{"formula": "monoclinic LaAlPAs", "sg": "Cm", "xc": "PBEsol", "absorption edge at α = 10 μm⁻¹ [eV]": 1.345, "R at 589 nm [%]": 41.99, "index of refraction n for 589 nm light": 4.218, "extinction coefficient at 589 nm": 1.363, "index of refraction n for 193 nm light": 1.308, "extinction coefficient at 193 nm": 2.162}